DFT results

the reaction SiBr2I2* → SiBr2I* + I* on Si-terminated tetragonal MoSi2(112); harmonic transition-state theory on RPBE//rev-vdW-DF2; log10 of the backward rate constant in s⁻¹ (300 °C, per site at unit coverages): 4.5; log10 of the reaction probability per collision from the gas (300 °C): -1.5